At the HSE06 level, triclinic LiSnPO5H (P-1) shows a calculated direct band gap of 4.17 eV, a calculated band gap with SOC of 3.92 eV and a calculated smallest same-k valence-to-conduction gap with SOC of 4.16 eV.